DFT results

PBEsol gives W5Cr (P4/mmm) (on the lattice of V5Cr) (remark: without LO-TO splitting) a highest-frequency Γ mode without LO–TO splitting of 374 cm-1.
PET-OMat-S (machine-learned potential) predicts that hexagonal Y2Ni2GeSi (No. 187) (remark: without LO-TO splitting) has a highest-frequency Γ mode without LO–TO splitting of 309 cm-1.